Relaxed structures from a DFT study of an extra F atom in amorphous WN

They can include metastable forms, forms that only their symmetry keeps from distorting, and reference structures, such as a clean host or a free molecule. Many lattices were held, and may come from another functional. Learned potentials proposed many of the starting structures, and made any amorphous part.

A cell of the glass with one added F atom (1 F, 56 N and 56 W atoms), relaxed in r2SCAN:
113
Lattice="10.7631 -0.1921 -0.2054 -0.1986 11.3074 0.1342 -0.212 0.1463 10.7137" pbc="T T T"
N 4.599 7.971 0.018
W 7.747 11.149 0.058
W 0.338 10.51 0.196
W 2.933 -0.023 0.379
W 8.77 8.037 0.42
N 9.794 0.248 0.623
W 6.354 7.052 0.598
N 2.533 6.191 0.695
N 6.884 9.226 0.652
N 7.688 1.723 0.902
W 3.025 2.623 0.923
W 5.099 4.392 0.853
F 8.802 4.138 1.15
W 0.726 6.98 1.223
W 0.432 1.837 1.282
N 1.603 3.879 1.491
W 5.996 0.761 1.616
N -0.183 8.946 1.554
W 3.545 7.694 1.668
N 6.619 5.406 1.827
N 3.454 9.755 1.754
N 3.985 1.052 1.866
W 7.129 3.332 2.145
N 1.177 11.236 2.051
W -0.082 4.635 2.275
N 9.983 6.331 2.477
W 7.009 9.761 2.546
W 8.62 0.728 2.56
W 2.886 5.069 2.572
N 10.272 2.434 2.728
W 1.603 9.226 2.672
W 5.261 6.312 3.13
W 4.518 2.541 3.294
W 7.871 6.522 3.267
W 9.744 8.325 3.306
W 2.444 0.806 3.377
N 8.853 10.135 3.407
N 4.483 8.05 3.526
W 4.421 10.069 3.545
N 8.165 4.49 3.575
N 4.587 4.496 3.667
N 7.693 2.098 3.776
W 1.488 3.111 3.769
N 0.865 7.941 4.206
W 9.454 3.184 4.391
W 0.496 5.878 4.371
W 6.404 0.629 4.503
N 4.34 0.778 4.499
N 2.731 9.525 4.479
N 6.192 9.896 4.52
W 2.83 7.413 4.619
W 6.497 3.867 4.702
N 1.176 0.082 4.801
N 6.491 6.092 4.773
N 8.917 7.206 4.919
W 7.943 9 5.032
W 9.715 10.996 5.047
W 3.245 4.631 5.177
N 10.135 1.635 5.547
N 10.206 4.692 5.603
W 1.031 9.449 5.574
N 1.762 3.431 5.837
N 2.037 6.073 5.984
W 4.557 2.196 6.103
N 7.885 3.421 6.059
N 5.026 4.233 6.113
N 7.792 0.329 6.164
W 1.461 1.541 6.16
N 4.362 7.59 6.202
W 5.656 6.078 6.609
W 9.572 6.397 6.632
W 6.942 1.917 7.038
N 0.005 8.292 6.972
N 7.792 8.916 7.009
N 3.054 1.023 7.09
W 1.008 4.87 7.118
N 2.295 9.713 7.074
W 9.515 0.92 7.307
N 7.636 6.064 7.411
W 3.773 8.708 7.542
W 8.864 3.948 7.694
N 5.06 10.215 7.779
N 10.304 2.723 7.894
W 9.767 9.558 7.859
N 5.309 2.56 8.136
W 7.073 10.488 8.085
N 4.502 5.459 8.316
W 4.532 0.666 8.465
N 2.442 7.489 8.547
W 1.538 10.91 8.543
N 2.012 3.831 8.554
W 7.393 7.779 8.631
N 7.977 0.929 8.721
N -0.212 5.384 8.714
W 0.427 7.369 8.745
N -0.139 0.234 8.992
W 6.379 5.388 9.061
W 0.97 2.174 9.29
W 3.984 3.758 9.32
N 7.742 3.83 9.367
N 0.538 9.296 9.429
N 8.384 9.465 9.447
N 3.231 10.437 9.592
W 3.632 6.587 9.67
N 3.086 1.824 9.809
W 5.188 9.745 9.848
W 6.334 2.571 10.02
W 9.342 5.036 10.072
W 1.377 4.831 10.22
N 10.055 7.07 10.234
N 5.663 0.518 10.278
N 10.494 3.185 10.346
N 7.784 6.444 10.317

A cell of the glass with one added F atom (1 F, 56 N and 56 W atoms), relaxed in r2SCAN:
113
Lattice="10.777 0.154 -0.0332 0.161 11.4438 -0.1716 -0.0337 -0.1687 10.7485" pbc="T T T"
W 5.642 0.643 0.069
W 6.309 4.6 0.149
W 2.259 11.075 0.328
N 3.17 3.062 0.384
N 0.919 1.282 0.543
N 8.207 0.948 0.569
N 5.907 2.565 0.573
W 0.629 6.05 0.609
N 9.841 7.623 0.611
W 4.615 7.132 0.725
W 7.687 10.512 0.964
N 3.486 9.01 1.147
N 9.486 2.916 1.173
W 8.129 6.795 1.448
N 1.039 4.248 1.517
W 10.041 0.788 1.593
N 9.578 10.284 1.586
N 5.764 11.006 1.702
W 4.458 3.561 1.841
N 6.195 6.007 1.765
N 7.279 8.623 1.783
N 1.158 10.415 1.814
W 7.523 2.39 1.864
W 1.91 2.514 2.016
N 3.655 5.58 1.994
W 0.232 8.548 2.057
N 9.357 5.442 2.215
W 5.333 9.095 2.284
F 2.864 0.549 2.406
W 2.781 7.555 2.467
N 0.9 6.697 2.622
W 10.407 3.787 2.863
N 0.271 1.624 3.143
W 7.485 5.088 3.14
N 5.481 2.338 3.171
W 2.06 4.883 3.251
W 2.242 10.224 3.404
W 6.576 0.45 3.491
W 4.95 6.011 3.504
N 8.289 3.261 3.578
W 9.368 10.444 3.631
N 4.245 10.121 3.734
N 0.468 9.385 3.95
W 10.23 6.144 4.014
W 7.961 8.069 3.958
N 5.868 7.866 4.118
N 7.488 10.085 4.184
W 9.188 1.518 4.293
W 4.032 3.469 4.501
N 8.212 6.109 4.636
W 3.86 8.302 4.596
N 5.819 4.585 4.655
W 1.447 2.074 4.785
W 6.71 2.676 4.923
N 1.179 5.667 4.981
N 2.015 11.359 4.99
W 4.025 0.058 5.373
N 5.811 0.956 5.391
W 10.391 8.542 5.401
N 3.294 1.936 5.558
W 7.645 11.384 5.818
N 10.424 1.855 5.918
W 0.131 4.075 5.932
N 4.504 6.581 5.87
N 2.372 7.926 5.979
W 2.642 5.832 6.23
W 10.228 11.236 6.244
W 6.209 7.82 6.262
W 2.274 9.857 6.42
W 8.951 6.15 6.466
W 5.251 4.626 6.664
N 6.692 9.752 6.725
N 6.695 3.123 6.846
N 9.174 4.2 6.763
N 6.819 5.975 6.906
W 8.723 2.261 7.011
W 2.521 2.905 7.219
W 8.551 9.069 7.199
N 10.114 7.523 7.305
W 4.973 10.586 7.318
N 1.487 4.531 7.447
N 1.04 10.938 7.515
W 3.897 7.74 7.686
N 7.434 0.975 7.872
N 3.461 9.707 8.001
N 4.334 3.209 8.083
N 4.172 5.701 8.16
W 0.346 9.029 8.165
N 1.722 1.718 8.5
W 0.785 6.067 8.537
N 1.884 7.689 8.539
N 7.394 7.926 8.468
W 6.177 2.47 8.593
N 5.03 0.747 8.713
W 6.07 6.314 8.769
N 9.755 2.014 8.993
W 9.076 7.123 9.289
W 0.377 0.344 9.374
W 8.414 0.189 9.461
W 3.445 1.804 9.467
N 7.588 3.522 9.589
N 4.902 7.806 9.571
W 3.866 4.357 9.754
N 10.134 5.233 9.795
N 6.894 10.459 9.81
N 1.143 9.816 9.873
N 2.169 5.578 10.043
W 9.338 3.456 10.136
N 7.403 6.259 10.306
W 6.744 8.403 10.395
W 9.941 9.328 10.393
W 2.174 7.69 10.509
N 3.719 0.08 10.703

A cell of the glass after its guest was taken out (56 N and 56 W atoms), relaxed in r2SCAN:
112
Lattice="10.777 0.154 -0.0332 0.161 11.4438 -0.1716 -0.0337 -0.1687 10.7485" pbc="T T T"
N 3.794 0.362 0.124
W 5.698 0.65 0.104
W 6.305 4.6 0.151
N 3.162 3.073 0.387
W 2.283 11.171 0.415
N 0.857 1.32 0.522
N 8.165 0.938 0.558
N 5.915 2.586 0.568
W 0.621 6.037 0.604
N 9.837 7.607 0.609
W 4.598 7.122 0.714
W 7.707 10.478 0.959
N 3.502 8.996 1.145
N 9.455 2.93 1.17
W 8.127 6.774 1.436
N 1.05 4.234 1.535
W 9.997 0.795 1.578
N 9.592 10.278 1.586
N 5.804 10.985 1.704
W 4.456 3.537 1.821
N 6.188 6 1.758
N 7.273 8.592 1.781
N 1.161 10.362 1.776
W 7.515 2.409 1.868
W 1.865 2.43 1.993
N 3.653 5.572 1.989
W 0.235 8.538 2.057
N 9.376 5.452 2.234
W 5.331 9.081 2.281
W 2.785 7.563 2.469
N 0.917 6.688 2.623
W 10.413 3.771 2.863
N 0.219 1.593 3.146
W 7.486 5.094 3.144
N 5.476 2.326 3.169
W 2.078 4.863 3.247
W 2.255 10.272 3.367
W 6.563 0.438 3.493
W 4.952 6.012 3.49
N 8.288 3.266 3.588
W 9.362 10.441 3.628
N 4.254 10.166 3.704
N 0.453 9.402 3.924
W 10.247 6.14 4.019
W 7.96 8.064 3.962
N 5.866 7.869 4.11
N 7.486 10.079 4.196
W 9.188 1.517 4.29
W 4.054 3.448 4.466
N 5.826 4.587 4.641
N 8.229 6.115 4.636
W 3.865 8.325 4.587
W 1.481 2.049 4.734
W 6.715 2.678 4.916
N 1.199 5.653 4.975
N 2.005 11.361 4.987
W 4.017 0.076 5.368
N 5.828 0.948 5.384
W 10.407 8.562 5.395
N 3.311 1.958 5.587
W 7.655 11.378 5.827
N 10.434 1.867 5.915
W 0.135 4.066 5.925
N 4.498 6.6 5.867
N 2.361 7.941 5.963
W 10.24 11.243 6.239
W 2.634 5.849 6.251
W 6.212 7.822 6.273
W 2.276 9.872 6.415
W 8.977 6.151 6.47
W 5.251 4.635 6.653
N 6.694 9.753 6.727
N 6.695 3.123 6.834
N 9.179 4.195 6.764
N 6.828 5.971 6.893
W 8.733 2.263 7.013
W 2.492 2.871 7.231
W 8.569 9.08 7.213
N 10.126 7.541 7.302
W 4.976 10.594 7.321
N 1.492 4.518 7.447
N 1.046 10.948 7.527
W 3.9 7.755 7.684
N 7.431 0.987 7.873
N 3.461 9.723 8.006
N 4.304 3.209 8.057
N 4.157 5.705 8.141
W 0.352 9.044 8.182
N 1.735 1.708 8.543
W 0.79 6.073 8.527
N 1.888 7.709 8.546
N 7.39 7.916 8.454
W 6.15 2.471 8.575
N 5.032 0.737 8.759
W 6.068 6.303 8.751
N 9.741 1.999 8.987
W 9.07 7.097 9.278
W 0.379 0.33 9.402
W 8.414 0.171 9.451
W 3.465 1.813 9.505
N 7.568 3.514 9.555
N 4.905 7.805 9.556
W 3.858 4.373 9.736
N 10.141 5.208 9.789
N 6.894 10.438 9.813
N 1.104 9.828 9.945
N 2.166 5.585 10.048
W 9.313 3.447 10.126
N 7.398 6.248 10.293
W 6.734 8.389 10.387
W 9.928 9.306 10.388
W 2.153 7.724 10.517

A cell of the glass after its guest was taken out (56 N and 56 W atoms), relaxed in r2SCAN:
112
Lattice="10.777 0.154 -0.0332 0.161 11.4438 -0.1716 -0.0337 -0.1687 10.7485" pbc="T T T"
N 3.701 0.231 0.062
W 5.623 0.595 0.114
W 6.206 4.597 0.171
N 3.072 3.025 0.353
N 8.006 1.041 0.512
N 0.748 1.105 0.543
N 5.788 2.56 0.552
W 0.595 6.012 0.577
N 9.845 7.626 0.574
W 2.291 11.045 0.608
W 4.61 7.133 0.713
W 7.828 10.543 0.963
N 9.38 3.04 1.097
N 3.433 9.08 1.281
W 8.127 6.805 1.412
W 9.753 0.928 1.547
N 0.994 4.224 1.501
N 9.879 10.342 1.5
N 5.818 10.929 1.68
W 4.35 3.505 1.837
N 6.181 5.987 1.767
N 7.319 8.636 1.764
W 1.827 2.363 1.943
W 7.387 2.445 1.88
N 3.639 5.539 1.981
W 0.284 8.494 2.056
N 9.385 5.496 2.214
W 5.38 9.036 2.336
W 2.799 7.521 2.477
N 2.37 0.445 2.58
N 0.936 6.646 2.614
W 10.378 3.811 2.841
N 0.079 1.657 3.109
N 5.45 2.344 3.141
W 2.026 4.823 3.232
W 7.515 5.139 3.156
W 2.307 10.146 3.253
W 6.562 0.442 3.451
W 4.955 6.001 3.47
W 9.362 10.478 3.539
N 8.267 3.3 3.572
N 0.501 9.505 3.811
N 4.336 10.065 3.805
W 7.987 8.085 3.905
W 10.255 6.165 4.01
N 5.925 7.822 4.153
N 7.501 10.075 4.167
W 9.14 1.559 4.312
W 4.039 3.516 4.54
N 5.846 4.606 4.645
N 8.234 6.171 4.646
W 3.918 8.229 4.631
W 1.446 1.922 4.738
W 6.687 2.677 4.892
N 1.206 5.633 4.973
N 2.087 11.283 5.003
W 4.013 0.014 5.384
N 5.807 0.942 5.353
W 10.429 8.635 5.354
N 3.319 1.925 5.464
W 7.626 11.342 5.779
N 10.459 1.82 5.875
W 0.134 4.052 5.898
N 4.525 6.595 5.939
N 2.383 7.893 5.981
W 2.662 5.801 6.247
W 10.22 11.174 6.212
W 6.234 7.791 6.359
W 2.265 9.811 6.417
W 9.004 6.166 6.484
N 9.185 4.194 6.745
W 5.261 4.615 6.658
N 6.716 9.743 6.744
N 6.707 3.119 6.817
N 6.853 5.934 6.948
W 8.697 2.256 6.952
W 2.488 2.823 7.174
N 10.215 7.561 7.232
W 8.595 9.075 7.263
W 4.978 10.57 7.347
N 1.504 4.473 7.44
N 1.019 10.897 7.533
W 3.899 7.73 7.71
N 7.385 0.952 7.801
N 3.453 9.692 8.012
N 4.302 3.148 8.066
N 4.147 5.662 8.16
W 0.39 9.007 8.195
N 1.704 1.66 8.518
W 6.175 2.437 8.534
W 0.775 6.043 8.504
N 7.337 7.901 8.452
N 1.89 7.678 8.577
N 5.015 0.712 8.792
W 6.047 6.28 8.798
N 9.713 1.982 8.947
W 9.029 7.058 9.266
W 8.364 0.199 9.419
W 0.263 0.267 9.362
W 3.404 1.771 9.473
N 7.457 3.545 9.608
N 4.892 7.8 9.579
W 3.813 4.314 9.748
N 10.129 5.187 9.758
N 6.86 10.411 9.845
W 9.25 3.451 10.051
N 2.164 5.598 10.062
N 1.094 9.832 10.057
N 7.392 6.233 10.308
W 9.882 9.337 10.314
W 6.735 8.413 10.383
W 2.125 7.735 10.554
